Compound & Symmetry & System & experiment & Theory & Remark & Mean electron mass [electron masses] \\
\hline
zinc sulfide & #156 & biaxially strained by -2.4% in the (11-20) plane & unstrained ZnS (phase not stated): electron mass = 0.28 m_e (300 K) & HSE & - & 0.20 \\
Cu2CdSiSe2Te2 & Fmm2 & - & - & rev-vdW-DF2 & doubtful: the gap is so narrow that the bands may be inverted & 0.05 \\